Calculated properties

CsKAgAs in Ama2 was studied in r²SCAN, where its static dielectric constant equals 11.9.